{"formula": "InMe3 adsorbed on GaAs(100)-(2×2), ending in As-S pairs", "case": "coverage 0.78 per nm², intact", "xc": "r2SCAN+rVV10", "remark": "at best metastable, as a reacted form is lower in r2SCAN+rVV10", "shortest bond from adsorbate In to surface S [Å]": 2.85, "largest change in In-C bond length on adsorption [Å]": 0.024}